Simulation summary

monoclinic LuAlTa2O8 (P2/m, monoclinic) by HSE06 -> calculated Eg (direct) 3.950 eV
NbWPt2 (Pmmm) by r2SCAN -> electron-phonon mass enhancement parameter λ 0.685, electronic MFP λe (T = 300 K) 5.349 nm
monoclinic Zr2CoNi (P21/m, monoclinic), (001) in-plane biaxial strain of -1% by MACE-MPA-0 (machine-learned potential) -> strain energy 1.398 meV atom⁻¹, average in-plane stress (tensile positive) -1.384 GPa
orthorhombic MgRh3B (Amm2, orthorhombic) by SCAN (remark: doubtful: it includes the strain energy of another functional's geometry) -> formation energy -0.43 eV/atom